Simulation summary

## trigonal Na2CdSTe in #156, (11-20) surface plane, 11.4 Å thick film
HSE06 results
ionisation energy: 5.22 eV

## AgAlO2 in Pna21, (100) surface, 13.4 Å film
rev-vdW-DF2 results
ionisation energy: 5.54 eV